Calculated properties

When gaseous ZnMe(CH2SiMe3) (name: methyl(trimethylsilylmethyl)zinc) is calculated with PBE0-D3(BJ)//ωB97X-D3(BJ) (remark: not checked against measurements), the IP_ad is 8.21 eV.
When the reaction Hf* + 4 F* + SiCl4(g) → Hf vacancy + HfF3Cl(g) + SiFCl3(g) at a top Hf atom (originally bonded to 5 F and 1 O) on non-crystalline HfO2 with 6.7 F atoms per square nanometre (surface area of 1.19 nm² per cell) is calculated with r2SCAN+rVV10 (remark: this method missed its lab check on which materials etch; one patch of a glass that a learned potential made; the surface is metastable, as it has a lower form), the ΔE_overall per atom removed is 3.95 eV.
When dissociative electron ionisation of an isolated CF2Cl molecule giving neutral CF2, Cl⁺ and 2 outgoing electrons is calculated with PBE0-D3(BJ)//ωB97X-D3(BJ) (remark: not checked against measurements), the 0 K thermochemical threshold energy is 15.36 eV.
When gaseous Li(O2CH) (name: (formato)lithium) is calculated with ωB97M-V//ωB97X-D3(BJ), the O 2p weight in the hole orbital created by vertical ionization is 99 % and the RMS radius of the orbital vacated by vertical ionization is 1.4 Å.
We ran r2SCAN+rVV10//rev-vdW-DF2 on cleavage of hydrogen from surface-bound SiH3N(CH3)2, with SiH2N(CH3)2 and H both staying adsorbed, on Mo5Si3(110) terminated by silicon (remark: not checked against measurements) and found that its reaction energy at infinite separation of the adsorbed species is -0.70 eV.
We ran HSE06+rVV10 on r2SCAN+rVV10 geometries on a single antimony atom on free-standing graphene with a V2(555-777) defect (remark: not checked against measurements; assumes that the spin changes freely) and found that its permeation barrier across the sheet, referenced to the landing site is 6.03 eV.
When Cr_Ga in monoclinic Ga2O3 (charge +1, spin 1, on the Ga site with 6 O at a mean 2.00 Å, about Cs symmetry, nucleus: Ga with 4 O at 1.82 to 1.89 Å, 3.32 Å from the atom with the most spin, mean of 2 alike) is calculated with HSE06 (remark: the isotropic part lacks core polarization), the gallium-69 contact hyperfine constant is 15.9 MHz and the anisotropic part (A∥ − a_iso)/2 of the ⁶⁹Ga hyperfine interaction is 1.25 MHz.
When Ta_i in zinc-blende Ge0.5Si0.5 (Δμi = 0 for all elements, relative to the elemental phases) is calculated with HSE06 (remark: a lower state may be missing; a hybrid suits this metal reservoir poorly; not checked against measurements), the formation energy with the Fermi level at midgap is 3.54 eV, the most stable charge state with the Fermi level at midgap is 0.00 e, the charge-state +2 formation energy (EF at the VB maximum) is 2.86 eV, the charge-state +1 formation energy (EF at the VB maximum) is 3.03 eV, the charge-state 0 formation energy (EF at the VB maximum) is 3.54 eV and the charge-state -1 formation energy (EF at the VB maximum) is 4.51 eV.
When the etch step (*Cl)2(*O)3AlCl → the surface without it + AlCl3(g) (AlCl3 leaving; once the site has reacted with 3 HCl) on bare α-Al2O3(0001) (1.37 nm² cell) is calculated with r2SCAN+rVV10, the zero-point correction to the reaction energy to the separated products is -0.04 eV.
When the wet-etch step in which aqueous HF2⁻ and NH4⁺ together break the Zr-O bond of the ZrO2 model Zr(OH)3-OZr(OH)3 (with 3 extra waters treated explicitly, 1 mol L⁻¹ preassembled etchant, metal first coordinates the incoming group) is calculated with LC-ωPBE-D3(BJ)/SMD//B3LYP-D4 (remark: this method missed its lab check; in ωB97M-V/SMD it lies below a neighboring minimum, so is no barrier from that side; includes the metal's uptake of water; the metal may hold too few waters; forms with a further bridge, which can be much lower, were left out), the ΔG‡ for Zr-F bond formation via TS3 measured from the separated reactants at 25 °C is -87.3 kJ/mol and the relative Gibbs energy of TS4 (Zr-O bond breaking, 25 °C, separated reactants set to zero) is -104.9 kJ/mol.
We ran r2SCAN-D4/SMD//B3LYP-D4 on the aqueous cleavage of the Ge-Ge bond of GeH2(GeH3)-GeH3 (a cluster model of germanium) by HF2⁻ with NH4⁺ (3 further explicit waters, etchant at 1 mol/L, its parts already together, direct path with no adduct) (remark: this method missed its lab check; ωB97M-V's barriers for Ge and SiGe are far above those from measured etch rates) and found that its Gibbs free energy of activation ΔG‡ at 25 °C for the greatest climb from the reactants or any previously reached minimum is 151.4 kJ/mol and its log10 of the per-bond transition state theory rate in s⁻¹ at 25 °C with 1 M preformed etchant complex is -13.7.
We ran r²SCAN on O at the Σ11 (113)[1-10] symmetric tilt grain boundary in bcc Mo (1.01 solute atoms per nm²) (remark: this method missed its lab check) and found that its min. E_seg, E(most stable segregation site) − E(most stable site in bulk Mo) is -2.50 eV.
We ran r²SCAN on an O atom (bonded to 2 In, 1 Ga and 1 Zn; 3.22 Å from the defect) at an O vacancy holding two H (charge +2; as one H on metal and a hydroxyl; the missing O was bonded to 3 In and 1 Zn; nearest metals In at 1.8 Å, Zn at 2.0 Å, In at 2.4 Å, In at 2.6 Å and Ga at 3.5 Å) in amorphous InGaZnO4 (remark: not checked against measurements; a learned potential made the glass; includes a lasting rearrangement of the glass; without the cell's charged background, about 0.2 eV higher per unit of positive charge; with the core hole its sign may differ) and found that its O 1s binding energy shift without final-state effects, relative to the O average in the defect-free film is 0.17 eV and its initial-state O 1s core-level shift (CLS) from the same atom's binding energy in the pristine structure is 0.10 eV.
We ran transition-state theory on PBE0-D3(BJ) on the gas-phase reaction InMe2(OiPr) + H2O → InMe2(OH) + iPrOH (remark: not checked against measurements; the saddle lies below the separated products; the reactants first form a complex; the barrier from the reactants' complex may be much higher) and found that its log10 of the reaction frequency per molecule (s⁻¹) in 100 Pa of co-reactant at 400 °C is 6.3.
When Sn solute at the (10-12)[1-210] symmetrical tilt grain boundary in hcp Ru (solute coverage of one atom per 0.69 nm²) is calculated with PBEsol (remark: the same calculation in r2SCAN missed its lab check), the min E_seg vs. substitutional solute in bulk Ru (E_seg < 0: segregation favored) is -0.55 eV.
When the gas-phase dissociation SbHMe → SbH + CH3 is calculated with ωB97M-V//ωB97X-D3(BJ) (remark: not checked against measurements), the ΔE_diss(0 K) is 2.23 eV.